First-principles data

With HSE06, we obtain for Mn7F12 (manganese fluoride) (space group #148) a theoretical least direct gap of 2.78 eV, a density of 3.56 g/cm³ and an energy above competing phases of 163 meV/atom.